Calculated properties

formula, symmetry, system, method, volume [Å³ per atom]
N2 Ru1 V1, "P-6, No. 174", -, MACE-MPA-0 (machine-learned potential), 9.8
ordered In0.5Ga0.5Se0.25Te0.75, "Fmm2, No. 42", +3% (100) biaxial strain, RPBE, 34.5
Ti2HfMoC4, P2/m, -, PET-MAD-S 1.6 (machine-learned potential), 10.7
Ni1 W1, "P4/mmm, No. 123", -, GGA-PBEsol, 13.0